Simulation summary

r2SCAN predicts that interstitial chlorine segregated at the Sc3Si5(11-20)/Si(001) interface (0.56 x 10^14 cm^-2) (remark: another sort of site lies lower; an idealized interface; this method failed its lab check) has an interface segregation energy E_seg with respect to bulk Si of -3.19 eV, an impurity segregation energy (interface minus bulk Sc3Si5) of -1.88 eV and an electron barrier change due to interface doping, ΦBn(doped) − ΦBn(clean) of 0.03 eV.
r2SCAN gives Be_In at the Au(001)/InP(001) interface (1.43 x 10^14 cm^-2) (remark: the reference site may not be converged; an idealized interface; this method failed its lab check on Si and Ge) an impurity segregation energy (interface minus bulk InP) of -0.58 eV.